tetragonal Li6GeSbSeS (#107) by r2SCAN => width of the hyperbolic range of photon energy 1.29 eV, chroma C* 23, lightness L* 78, redness a* -5, yellowness b* 23, least plasma energy over polarisations 0.67 eV
monoclinic Ta2Zn3Al14Ge (#11) by r2SCAN => width of the hyperbolic range of photon energy 0.00 eV, chroma C* 1, lightness L* 89, redness a* 0.00, yellowness b* 1, least plasma energy over polarisations 2.08 eV
cubic La4Ge3 (#220) by r2SCAN => width of the hyperbolic range of photon energy 0.00 eV, chroma C* 3, lightness L* 73, redness a* -2, yellowness b* 1, share of sunlight that a flat surface absorbs 52 %
Pt2CuAl6 (P-3m1) by r2SCAN => width of the hyperbolic range of photon energy 0.00 eV, chroma C* 31, lightness L* 86, redness a* 0.00, yellowness b* 31, least plasma energy over polarisations 6.12 eV
D022 TiAl3 by r2SCAN => width of the hyperbolic range of photon energy 0.00 eV, chroma C* 6, lightness L* 79, redness a* -5, yellowness b* 2, least plasma energy over polarisations 4.14 eV
tetragonal Sr4LaIr (#87) by r2SCAN => width of the hyperbolic range of photon energy 0.00 eV, chroma C* 8, lightness L* 78, redness a* 2, yellowness b* 8, least plasma energy over polarisations 2.26 eV
tetragonal ZnGa (#109) by r2SCAN => width of the hyperbolic range of photon energy 0.00 eV, chroma C* 3, lightness L* 92, redness a* 0.00, yellowness b* -3, least plasma energy over polarisations 7.96 eV
rhombohedral PrTbTe2 (#166) by r2SCAN+rVV10 => width of the hyperbolic range of photon energy 0.00 eV, chroma C* 33, lightness L* 56, redness a* 23, yellowness b* 24, least plasma energy over polarisations 5.03 eV
tetragonal Mg5SiSb (#123) by r2SCAN => width of the hyperbolic range of photon energy 0.00 eV, chroma C* 8, lightness L* 80, redness a* 8, yellowness b* -1, least plasma energy over polarisations 5.06 eV
Zr5Al3C (P63/mcm) by r2SCAN => width of the hyperbolic range of photon energy 0.00 eV, chroma C* 0.0, lightness L* 77, redness a* 0.00, yellowness b* 0.0, least plasma energy over polarisations 2.04 eV
Li5Sn2 (R-3m) by r2SCAN => width of the hyperbolic range of photon energy 0.00 eV, chroma C* 6, lightness L* 68, redness a* -1, yellowness b* -6, least plasma energy over polarisations 3.88 eV
cubic SrLa3Te4 (#221) by r2SCAN => width of the hyperbolic range of photon energy 0.00 eV, chroma C* 25, lightness L* 39, redness a* 22, yellowness b* -11, least plasma energy over polarisations 4.22 eV
orthorhombic La2OTe4 (#38) by r2SCAN => width of the hyperbolic range of photon energy 1.97 eV, chroma C* 27, lightness L* 74, redness a* 12, yellowness b* 24, least plasma energy over polarisations 0.01 eV
In6Ga (Pbcm) by r2SCAN => width of the hyperbolic range of photon energy 0.00 eV, chroma C* 0.0, lightness L* 95, redness a* 0.00, yellowness b* 0.0, least plasma energy over polarisations 5.20 eV
hexagonal YSc6Se8 (#186) by r2SCAN => width of the hyperbolic range of photon energy 0.00 eV, chroma C* 29, lightness L* 46, redness a* 27, yellowness b* -11, least plasma energy over polarisations 1.31 eV
hexagonal ReB (#187) by r2SCAN => width of the hyperbolic range of photon energy 0.00 eV, chroma C* 14, lightness L* 80, redness a* 0.00, yellowness b* 14, least plasma energy over polarisations 5.44 eV
β-ThSi2 by r2SCAN => width of the hyperbolic range of photon energy 0.00 eV, chroma C* 2, lightness L* 84, redness a* 1, yellowness b* 2, least plasma energy over polarisations 4.39 eV
orthorhombic NiPd2ZnAl2 (#26) by r2SCAN => width of the hyperbolic range of photon energy 0.00 eV, chroma C* 15, lightness L* 75, redness a* 8, yellowness b* 12, least plasma energy over polarisations 5.42 eV
monoclinic ScHf3S6 (#12) by r2SCAN+rVV10 => width of the hyperbolic range of photon energy 0.18 eV, chroma C* 23, lightness L* 47, redness a* 20, yellowness b* -12, least plasma energy over polarisations 3.37 eV
B2 W0.5Mo0.5 (#221) by r2SCAN => width of the hyperbolic range of photon energy 0.00 eV, chroma C* 1, lightness L* 79, redness a* 1, yellowness b* -1, least plasma energy over polarisations 7.17 eV
hexagonal VC (#194) by r2SCAN+rVV10 => width of the hyperbolic range of photon energy 0.00 eV, chroma C* 3, lightness L* 78, redness a* 1, yellowness b* 3, least plasma energy over polarisations 3.19 eV
cubic CoGaGe (#216) by r2SCAN => width of the hyperbolic range of photon energy 0.00 eV, chroma C* 1, lightness L* 74, redness a* 0.00, yellowness b* -1, least plasma energy over polarisations 6.74 eV
cubic BiTe (#225) by r2SCAN+rVV10 => width of the hyperbolic range of photon energy 0.00 eV, chroma C* 7, lightness L* 90, redness a* 7, yellowness b* 1, least plasma energy over polarisations 10.21 eV
cubic AlHf4S8 (#216) by r2SCAN+rVV10 => width of the hyperbolic range of photon energy 0.00 eV, chroma C* 15, lightness L* 48, redness a* 1, yellowness b* -15, least plasma energy over polarisations 2.30 eV
rhombohedral Ba3La2Ge2S4 (#166) by r2SCAN+rVV10 => width of the hyperbolic range of photon energy 0.00 eV, chroma C* 11, lightness L* 55, redness a* 9, yellowness b* 6, least plasma energy over polarisations 0.29 eV
MoO2 (Pnma) by r2SCAN => width of the hyperbolic range of photon energy 0.69 eV, chroma C* 10, lightness L* 61, redness a* -3, yellowness b* -10, least plasma energy over polarisations 0.98 eV
MgSb2O (Pmna) by r2SCAN => width of the hyperbolic range of photon energy 0.00 eV, chroma C* 3, lightness L* 92, redness a* -3, yellowness b* 1, least plasma energy over polarisations 0.03 eV
trigonal ErSiS (#156) by r2SCAN => width of the hyperbolic range of photon energy 0.00 eV, chroma C* 25, lightness L* 53, redness a* 24, yellowness b* 3, least plasma energy over polarisations 1.14 eV
tetragonal Ba2Pd (#141) by r2SCAN => width of the hyperbolic range of photon energy 0.00 eV, chroma C* 20, lightness L* 72, redness a* -5, yellowness b* 19, least plasma energy over polarisations 2.00 eV
Nb5Se4 (I4/m) by r2SCAN => width of the hyperbolic range of photon energy 0.00 eV, chroma C* 2, lightness L* 76, redness a* 1, yellowness b* 2, least plasma energy over polarisations 2.78 eV
cubic Na2PdSn (#216) by r2SCAN => width of the hyperbolic range of photon energy 0.00 eV, chroma C* 43, lightness L* 73, redness a* 24, yellowness b* 36, least plasma energy over polarisations 5.91 eV
trigonal Hf7C5Cl4 (#164) by r2SCAN => width of the hyperbolic range of photon energy 0.40 eV, chroma C* 8, lightness L* 59, redness a* 1, yellowness b* 8, least plasma energy over polarisations 0.20 eV